First-principles data

Crystal  Space group  Case  Theory  Remark  Isotropic ²⁹Si hyperfine coupling a [MHz]  Axial ²⁹Si hyperfine coupling b (A∥ = a + 2b) [MHz]
diamond cubic Si  Fd-3m  Au on Si's site, charge 0, spin 1/2, about C1 symmetry, nucleus: Si with 4 Si at 2.35 to 2.36 Å, 3.81 Å from the atom with the most spin  DD-PBE0 on HSE06 geometries  not the lowest state that a search found; the ground state is unsure; the isotropic part lacks core polarization  -19.0  -4.51